First-principles data

Q: What does r2SCAN give for Nb₅Zr [Cmmm, No. 65] (pressurized to 7.5 GPa)?
A: The density of states within about 0.2 eV of the Fermi level is 1.429 states/eV per atom.